Computed values

PdNiB (Pmn21), (100) surface, 4.6 Å film by SevenNet-0 (machine-learned potential) => specific surface energy 1.94 J/m²